With r2SCAN+rVV10, we obtain for the (11-20) surface of Ti2Fe3Sb2 in R3m (4.2 Å film) an E_vac − E_CBM of 4.03 eV. With optB88-vdW, we obtain for the (001) surface of ZrPdIn2 in Cmcm (13.9 Å film) a density of electronic states g(E) within roughly 0.2 eV on either side of the Fermi level of 0.625 states/eV per atom. Calculations on Ni2V2O7 in C2/c with r2SCAN+rVV10 (remark: not the ground state) yield a hole eff. mass (directional harmonic avg.) of 2.658 m0 and a maximum local spin moment of 1.630 Bohr magnetons. Calculations on a (001)-oriented surface of Zn2YGe2 in Cmcm (7.9 Å film) with r2SCAN yield a γ_surf of 1.04 J m-2. Calculations on a (100)-oriented surface of Zn8Ta in I4/mmm (4.1 Å film) with r2SCAN+SOC (remark: doubtful: it includes the strain energy of another functional's geometry) yield a γ_surf of 1.20 J m-2. Calculations on a (001)-oriented surface of wolframite TaInO4 (10.3 Å film) with LDA yield an E_vac − E_CBM of 4.40 eV. Calculations on Ge substituting for Sb in AuSnSb in P213 (1 in 8) with PET-OMat-S (machine-learned potential) yield a substitution energy E_sub of 0.42 eV. Calculations on In3AlPt4Ta4 in P-43m with r2SCAN+SOC yield an average electron effective mass of 0.29 m0.